First-principles data

Within r²SCAN, VMn3P4 (Pm) is found to have a total magnetic moment per atom of 0.0 μB per atom.

rocksalt magnesium sulfide was studied in HSE06+D3, where its total magnetic moment per atom equals 0.0 μB per atom.